1. Si(100)-(2×1), with one H on each dimer atom, after adding 5.1 HF per nm², one impact of a neutral 25 eV Ar atom, incident along the normal, aimed at a point 0.1 Å from the highest Si atom, on a line that passes 1.17 Å from H 1.0 Å above the top and 1.29 Å from H 0.5 Å above the top, slab at 0 K: RPBE on r2SCAN geometries (remark: not checked against measurements; a longer run might end differently; one trajectory, not a mean) lasting energy change (of the relaxed slab and whatever left it, at rest, over the untouched slab and the free projectile) 2.96 eV
2. pristine Cu(111), one impact of a neutral 50 eV Ar atom, incident along the normal, on a line that passes 1.39 Å from Cu at the top and 1.43 Å from Cu at the top, slab at 0 K: r2SCAN+rVV10 on r2SCAN geometries (remark: not checked against measurements; a longer run might end differently; one trajectory, not a mean) lasting energy change (of the relaxed slab and whatever left it, at rest, over the untouched slab and the free projectile) 2.17 eV
3. free monolayer of h-BN, one impact of a neutral 5 eV F atom, incident along the normal, on a line that passes 0.71 Å from B at the top and 0.73 Å from N at the top, slab at 0 K: r2SCAN meta-GGA (remark: not checked against measurements; one trajectory, not a mean) lasting energy change (of the relaxed slab holding the F and whatever left it, at rest, over the untouched slab and the free projectile) -1.40 eV
4. SiO2(101) (α-cristobalite) with a surface F density of 4.9 nm⁻², one impact of a neutral 50 eV Ar atom, incident along the normal, aimed at a point 0.1 Å from the highest Si atom, on a line that passes 0.72 Å from F 1.3 Å above the top and 0.10 Å from Si 0.1 Å below the top, slab at 0 K: PBEsol on r2SCAN geometries (remark: not checked against measurements; one trajectory, not a mean) lasting energy change (of the relaxed slab and whatever left it, at rest, over the untouched slab and the free projectile) 3.82 eV
5. fluorinated m-HfO2(-111) (18.3 F/nm²), one impact of a neutral 25 eV F atom, incident along the normal, aimed at a point 0.1 Å from the highest Hf atom, on a line that passes 0.54 Å from F 1.8 Å above the top and 0.10 Å from Hf at the top, slab at 0 K: r2SCAN+rVV10 on r2SCAN geometries (remark: not checked against measurements; one trajectory, not a mean) lasting energy change (of the relaxed slab holding the F and whatever left it, at rest, over the untouched slab and the free projectile) 1.88 eV